At the PBE+D3(BJ) level, Zn3Bi2S2Cl8 (C2/m) (-0.5% biaxial strain in the (001) plane) shows a total energy per atom referenced to zero strain of 0.469 meV per atom and an average in-plane stress (tensile positive) of -0.353 GPa.

At the GGA-PBE level, Ta2O5 (Pmmn) (at 12 GPa) shows a change in cell volume of -5.017 %.

According to r2SCAN+D3(BJ), Na5PH2 (P4/mmm) has a calculated band gap of 0.7 eV.

According to GGA-PBE, SbSe3 (P4/mmm) (under +5.4% shear between [001] and [100]) (remark: doubtful) has an avg. Fermi velocity v_F of 10.47 10⁵ m/s.